Formula	Space group	Case	Method	Result
WNbTi2N2	P4mm, tetragonal	-	DFT-PBEsol	lowest optical phonon frequency at Γ (imaginary shown as negative) 83.92 cm⁻¹
MoWHfTa	P4mm, tetragonal	-	DFT-HSE06	lowest optical phonon frequency at Γ (imaginary shown as negative) 90.91 cm⁻¹
Na3Ba2CaP2Bi	Amm2, orthorhombic	-	DFT-r2SCAN	lowest optical phonon frequency at Γ (imaginary shown as negative) 59.34 cm⁻¹
Ga5N2As3	R3m, rhombohedral	at 12 GPa	DFT-r2SCAN	lowest optical phonon frequency at Γ (imaginary shown as negative) 40.49 cm⁻¹
RhMoV2	Fm-3m, cubic	-	PET-OMat-S (machine-learned potential)	lowest optical phonon frequency at Γ (imaginary shown as negative) 164.8 cm⁻¹
MoZnN2	P63/mmc, hexagonal	+1.5% biaxial strain in (10-10), no Poisson relaxation	PET-MAD-S 1.6+D3(BJ) (machine-learned potential)	lowest optical phonon frequency at Γ (imaginary shown as negative) 67.24 cm⁻¹
CdSiPBi	I212121, orthorhombic	+2.4% uniaxial deformation along [010]	PET-OMat-S (machine-learned potential)	lowest optical phonon frequency at Γ (imaginary shown as negative) 33.54 cm⁻¹
CaBaPH	P63mc, hexagonal	-	DFT-r2SCAN	lowest optical phonon frequency at Γ (imaginary shown as negative) 60.52 cm⁻¹; ⟨ε∞⟩ 5.457; direction-averaged n(0) 2.336; birefringence (ne − no) 0.050